DFT results

[DD-r²SCAN] monoclinic HfO2 (P21/c), F on O's site next to a vacancy of O, on the O site with 4 Hf neighbours at a mean 2.20 Å and the O site with 3 Hf neighbours at a mean 2.08 Å, net spin 1 μB at charge 0 and 0 μB at charge -1: mass-weighted lattice relaxation ΔQ between the 0 and -1 charge states = 2.16 amu^½ Å, largest atomic displacement between the 0 and -1 charge states = 0.09 Å